First-principles data

La4Nb4W5O27 in P4/mmm (wavelength: 633, thickness: 10) was studied in r²SCAN, where its CIELAB a* equals 11, its colour coordinate b* equals 38, its chroma √(a*² + b*²) equals 40, its solar absorptance of a flat surface equals 56 %, its T_vis (daylight, 10 nm thick film) equals 82 % and its width of the hyperbolic energy window equals 0.00 eV. Li₃W₂O₇ in Cmc2₁ (wavelength: 633, thickness: 10) was studied in r2SCAN+rVV10, where its CIELAB a* equals 0.00, its colour coordinate b* equals -12, its chroma √(a*² + b*²) equals 12, its solar absorptance of a flat surface equals 73 %, its T_vis (daylight, 10 nm thick film) equals 94 % and its width of the hyperbolic energy window equals 0.54 eV. Within r²SCAN, Ca₈FeGe in P4/nmm (wavelength: 555, thickness: 10) is found to have a CIELAB a* of 0.00, a colour coordinate b* of 3, a chroma √(a*² + b*²) of 3, a solar absorptance of a flat surface of 39 %, a T_vis (daylight, 10 nm thick film) of 51 % and a width of the hyperbolic energy window of 0.00 eV. Na₄GaVO₄ in R-3m (wavelength: 633, thickness: 10) was studied in r2SCAN+U, where its CIELAB a* equals 5, its colour coordinate b* equals 58, its chroma √(a*² + b*²) equals 58, its solar absorptance of a flat surface equals 52 %, its T_vis (daylight, 10 nm thick film) equals 93 % and its width of the hyperbolic energy window equals 2.11 eV. Within r²SCAN, Li₂Ca₆Sc₄O₁₁ in R3m (wavelength: 555, thickness: 200) is found to have a CIELAB a* of 18, a colour coordinate b* of 3, a chroma √(a*² + b*²) of 18, a solar absorptance of a flat surface of 79 %, a T_vis (daylight, 200 nm thick film) of 14 % and a width of the hyperbolic energy window of 0.21 eV. Cs₆GaO₃ in Immm (wavelength: 555, thickness: 200) was studied in r²SCAN, where its CIELAB a* equals 11, its colour coordinate b* equals 7, its chroma √(a*² + b*²) equals 13, its solar absorptance of a flat surface equals 67 %, its T_vis (daylight, 200 nm thick film) equals 33 % and its width of the hyperbolic energy window equals 0.00 eV. rock-salt thorium mononitride in Fm-3m (wavelength: 633, thickness: 10) was studied in r²SCAN, where its CIELAB a* equals -7, its colour coordinate b* equals 49, its chroma √(a*² + b*²) equals 49, its solar absorptance of a flat surface equals 35 %, its T_vis (daylight, 10 nm thick film) equals 68 % and its width of the hyperbolic energy window equals 0.00 eV. Na₅Ba₂Te₂ in P4/nmm (wavelength: 800, thickness: 10) was studied in r²SCAN, where its CIELAB a* equals 51, its colour coordinate b* equals 36, its chroma √(a*² + b*²) equals 63, its solar absorptance of a flat surface equals 40 %, its T_vis (daylight, 10 nm thick film) equals 92 % and its width of the hyperbolic energy window equals 0.17 eV. K2MgSb in P4/nmm (wavelength: 555, thickness: 200) was studied in GGA-PBEsol, where its CIELAB a* equals 0.00, its colour coordinate b* equals -14, its chroma √(a*² + b*²) equals 14, its solar absorptance of a flat surface equals 69 %, its T_vis (daylight, 200 nm thick film) equals 3 % and its width of the hyperbolic energy window equals 0.52 eV. Cs7B12H12 in R-3m (wavelength: 555, thickness: 200) was studied in r²SCAN, where its CIELAB a* equals 11, its colour coordinate b* equals 14, its chroma √(a*² + b*²) equals 18, its solar absorptance of a flat surface equals 74 %, its T_vis (daylight, 200 nm thick film) equals 10 % and its width of the hyperbolic energy window equals 0.00 eV. Within GGA-PBEsol, Na₂TlW₂Mo₂O₁₂ in P4₂/nnm (wavelength: 555, thickness: 200) is found to have a CIELAB a* of 14, a colour coordinate b* of -14, a chroma √(a*² + b*²) of 20, a solar absorptance of a flat surface of 51 %, a T_vis (daylight, 200 nm thick film) of 10 % and a width of the hyperbolic energy window of 0.00 eV. CsBa5Ta4Nb2O18 in Pmmm (wavelength: 633, thickness: 10) was studied in GGA-PBEsol, where its CIELAB a* equals 51, its colour coordinate b* equals 0.0, its chroma √(a*² + b*²) equals 51, its solar absorptance of a flat surface equals 44 %, its T_vis (daylight, 10 nm thick film) equals 95 % and its width of the hyperbolic energy window equals 0.00 eV. Within r²SCAN, K₁₄Cu₃₀Au₁₅ in P4/mmm (wavelength: 633, thickness: 10) is found to have a CIELAB a* of 1, a colour coordinate b* of -6, a chroma √(a*² + b*²) of 6, a solar absorptance of a flat surface of 50 %, a T_vis (daylight, 10 nm thick film) of 50 % and a width of the hyperbolic energy window of 0.10 eV. Sc₁₇Ti₁₈N₃₆ in I-4m2 (wavelength: 633, thickness: 10) was studied in GGA-PBEsol, where its CIELAB a* equals 5, its colour coordinate b* equals -6, its chroma √(a*² + b*²) equals 8, its solar absorptance of a flat surface equals 51 %, its T_vis (daylight, 10 nm thick film) equals 63 % and its width of the hyperbolic energy window equals 0.00 eV. Within GGA-PBEsol, ScZrN₂ in P6₃/mmc (wavelength: 633, thickness: 10) is found to have a CIELAB a* of -10, a colour coordinate b* of 11, a chroma √(a*² + b*²) of 15, a solar absorptance of a flat surface of 59 %, a T_vis (daylight, 10 nm thick film) of 34 % and a width of the hyperbolic energy window of 0.04 eV. K₈Na₆Cu₃₀Au₁₅ in P4/mmm (wavelength: 633, thickness: 10) was studied in r²SCAN, where its CIELAB a* equals -1, its colour coordinate b* equals -12, its chroma √(a*² + b*²) equals 12, its solar absorptance of a flat surface equals 45 %, its T_vis (daylight, 10 nm thick film) equals 37 % and its width of the hyperbolic energy window equals 0.00 eV.